[SOGGA11] Cu3Au2 (R-3m, no. 166): density of states within about 0.2 eV of the Fermi level = 0.307 states/eV per atom